DFT results

At the r²SCAN level, Mo (bcc) sigma-5 (210)[001] symmetric tilt boundary containing Li (substituting for Mo on the boundary plane, one solute atom per 0.89 nm²) (remark: this method missed its lab check) shows a segregation energy from a substitutional site in bulk Mo (negative if bound) of -0.56 eV.